Computed values

Calculations on hexagonal ZnMoN$_{2}$(11$\bar{2}$0) (space group P6$_{3}$mc, no. 186) (d$_{slab}$ = 4.3 Å) with GGA-PBEsol yield a surface energy of 2.18 J/m².
Calculations on trigonal MgCd$_{2}$Zn$_{3}$O$_{6}$ (space group P31m, no. 157) with AM05 (remark: doubtful: it includes the strain energy of another functional's geometry) yield an E$_{f}$ of -1.57 eV atom⁻¹.
With BEEF-vdW, we obtain for a neutral nickel vacancy (VNi) in tetragonal TaNi$_{2}$Al$_{3}$ (space group P4/mmm, no. 123) (supercell of 24 atoms) a near-Fermi-level density of states (DOS, window half-width ≈ 0.4 eV) of 0.364 states/eV per atom.
Calculations on monoclinic HfTiS$_{2}$Se$_{2}$ (space group Pm, no. 6) with rMS-RPBEl (remark: doubtful: it includes the strain energy of another functional's geometry) yield an E$_{f}$ of -1.25 eV atom⁻¹.
Calculations on an ultrathin sheet of orthorhombic Ge$_{2}$SSe (space group Pmc2$_{1}$, no. 26) (4-layer-thick film) with rev-vdW-DF2 yield an average nearest-neighbour interatomic distance of 2.488 Å, a thickness d from the bottommost to the topmost atom of 18.79 Å and an average spacing between adjacent layers of 5.388 Å.
With PET-MAD-S 1.6 (machine-learned potential), we obtain for monoclinic Ca$_{2}$Pd$_{3}$Sb$_{2}$ (space group C2/m, no. 12) (remark: without LO-TO splitting) a maximum zone-center phonon frequency (no LO-TO splitting) of 222 cm^-1.
Calculations on cubic NaBa$_{2}$O$_{6}$At (space group Fm$\bar{3}$m, no. 225) with GGA-PBEsol yield an isotropic aggregate V$_{P}$ of 4.665 km s⁻¹, a polycrystalline transverse sound velocity of 2.685 km s⁻¹ and a Debye temperature (elastic) of 359.0 K.
With PET-MAD-S 1.6+D3(BJ) (machine-learned potential), we obtain for an ultrathin sheet of hexagonal nickel dioxide (space group P6$_{3}$mc, no. 186) (1-layer) a cleavage energy of 0.30 J/m².
With vdW-DF-C09, we obtain for tetragonal Cr$_{2}$Rh$_{3}$Zn(1 0 1) (space group P4/mmm, no. 123) (d$_{slab}$ = 5.7 Å) a near-Fermi-level density of states (DOS, window half-width ≈ 0.2 eV) of 1.324 states/eV per atom, a DOS spin polarization near E$_{F}$ of 53.58 % and a highest spin moment of any atom of 3.605 μB.
Calculations on rhombohedral Pt$_{3}$Cu(10$\bar{1}$0) (space group R$\bar{3}$m, no. 166) (d$_{slab}$ = 4.7 Å) with r²SCAN yield a calculated electronic band gap of 0.00 eV.
With GGA-PBEsol, we obtain for monoclinic Al$_{4}$PAsSb$_{2}$(0 1 0) (space group Cm, no. 8) (d$_{slab}$ = 6.2 Å) (remark: doubtful: the gap is so narrow that the bands may be crossed or inverted) a calculated E$_{g}$^dir of 0.099 eV.
With r²SCAN, we obtain for cubic TiVCrMn(1 1 0) (space group F$\bar{4}$3m, no. 216) (d$_{slab}$ = 4.1 Å) a near-Fermi-level density of states (DOS, window half-width ≈ 0.2 eV) of 1.445 states/eV per atom.
Calculations on CaPbGeO4 (space group Fdd2) with HSE yield an E$_{f}$ of -1.98 eV atom⁻¹.
With GGA-PBEsol, we obtain for the (100) surface of Ta8W (space group I4/mmm) (14.7 Å film) a work function Φ of 3.93 eV.
Calculations on the (1 0 0) facet of orthorhombic potassium trifluoroargentate(II) (space group Pnma, no. 62) (d$_{slab}$ = 9.2 Å) with GGA-PBEsol yield a surface energy of 0.23 J/m².
With HSE, we obtain for Ca3Mg3Pd5AuGa6 (space group P31m) (far pair) (remark: doubtful: it includes the strain energy of another functional's geometry) a pair binding energy (negative = bound) of -0.009 eV.
Calculations on trigonal Zr$_{8}$NO$_{2}$(10$\bar{1}$0) (space group P$\bar{3}$m1, no. 164) (d$_{slab}$ = 17.5 Å) with DFT-LDA yield a near-Fermi-level density of states (DOS, window half-width ≈ 0.2 eV) of 0.846 states/eV per atom.
With GGA-PBEsol, we obtain for a (001) film of Zr2ZnC (about 9 Å thick (on the ordered crystal's own axes)) a near-Fermi-level density of states (DOS, window half-width ≈ 0.2 eV) of 0.664 states/eV per atom.
Calculations on cubic CuInSn (space group F$\bar{4}$3m, no. 216) with r²SCAN yield a volume per atom of 21.3 Å3/atom.
With PET-OMat-S (machine-learned potential), we obtain for La3PSe2 (space group Immm) a G$_{Hill}$ of 34.31 GPa, a Hill-averaged Young's modulus of 87.93 GPa, a Poisson's ratio from the Hill-averaged bulk and shear moduli of 0.281, an isotropic aggregate V$_{P}$ of 4.352 km s⁻¹, a polycrystalline transverse sound velocity of 2.401 km s⁻¹ and a Debye temperature (elastic) of 261.8 K.
Calculations on the (0 1 0) facet of avogadrite (potassium tetrafluoroborate) (space group Pnma, no. 62) (d$_{slab}$ = 8.2 Å) with GGA-PBEsol yield an ionization energy of 8.74 eV.
With r²SCAN, we obtain for the (001) surface of Y4PdNi (space group C2/c) (10.2 Å film) a work function Φ of 3.01 eV.
With r²SCAN, we obtain for a neutral C interstitial in Ti8AlC4 (space group C2/m) (26-atom cell) a greatest distance moved by any host atom of 0.265 Å.
With GGA-PBEsol, we obtain for orthorhombic MnFe$_{2}$Co$_{3}$(0 1 0) (space group Cmmm, no. 65) (d$_{slab}$ = 8.0 Å) a work function Φ of 5.00 eV.
Calculations on trigonal strontium phosphide (space group P$\bar{3}$m1, no. 164) with GGA-PBEsol yield a volume per atom of 29.4 Å3/atom.
Calculations on a neutral hafnium vacancy (VHf) in trigonal HfTiSi (space group P31m, no. 157) (relative to the pure elements, supercell of 27 atoms) with optB88-vdW (remark: doubtful: it includes the strain energy of another functional's geometry) yield a formation energy of 4.29 eV.
With HSE, we obtain for trigonal MoAlN$_{2}$(11$\bar{2}$0) (space group P3m1, no. 156) (d$_{slab}$ = 6.0 Å) an ionization energy of 4.08 eV.
With MGGAC, we obtain for orthorhombic Au$_{3}$In$_{2}$Sb (space group Cmcm, no. 63) a near-Fermi-level density of states (DOS, window half-width ≈ 0.4 eV) of 0.334 states/eV per atom.
Calculations on monoclinic Ga$_{2}$AlBAs$_{4}$ (space group Cm, no. 8) with GGA-PBEsol (remark: without LO-TO splitting) yield a maximum zone-center phonon frequency (no LO-TO splitting) of 600 cm^-1.
Calculations on a neutral arsenic vacancy (VAs) in cubic Yb$_{4}$As$_{3}$ (28-atom simulation cell, As-rich chemical potentials) with GGA-PBEsol yield a formation energy of 1.10 eV.
Calculations on tungsten on the vanadium site (W$_{V}$) in rhombohedral Hf$_{2}$Nb$_{2}$VC$_{5}$ (space group R3m, no. 160) (1 out of 4) with SCAN+rVV10 yield a near-Fermi-level density of states (DOS, window half-width ≈ 0.4 eV) of 0.291 states/eV per atom.
Calculations on a neutral antimony-on-bismuth antisite (SbBi) in monoclinic Li$_{2}$BiSbTe$_{4}$ (space group P2/m, no. 10) (supercell of 32 atoms) with r²SCAN yield an average outward relaxation of the first-neighbor shell around the defect of -0.052 Å and a greatest distance moved by any host atom of 0.058 Å.